Within r2SCAN, YScAgIn in F-43m is found to have an unscreened plasma energy of the conduction electrons of 2.90 eV, an energy of the lowest plasmon mode of 11.87 eV, a localized surface plasmon resonance quality factor −ε1/ε2 at 633 nm of 0.03, a solar absorptance of an opaque sample of 49 %, a T_lum (film thickness 10 nm) of 36 % and an average interband dielectric loss factor ε″ over the 800–2500 nm band of 30. Co3 Cr1 Ni2 in C2/m, no. 12 was studied in r2SCAN, where its plasma energy ħω_p equals 4.33 eV, its RMS Fermi velocity equals 3.31 ×10⁵ m/s, its ρ0λ product equals 10.0 ×10⁻¹⁶ Ω m², its plasma frequency along the direction where it is lowest equals 3.55 eV, its Drude plasma energy (maximum over directions) equals 4.83 eV and its ρ0λ along the best axis equals 8.15 ×10⁻¹⁶ Ω m².